Simulation summary

Q: What does r2SCAN give for Fe3Si in P63/mmc?
A: The bulk modulus is 168 GPa.

Task: estimate the r2SCAN result for Cu8Pd in I4/mmm.
Answer: shear modulus 58.6 GPa, Young's modulus 157 GPa, Poisson ratio 0.34, density 9.57 g/cm³, hydrostatic bulk modulus 167 GPa and universal anisotropy index 1.6